First-principles data

Al3Ru (space group P6_3/mmc) | HSE06 hybrid DFT | calculated band gap 0.0 eV
AsBa4O8Y (space group Cmmm) | r2SCAN meta-GGA | V/N 16 Å³ per atom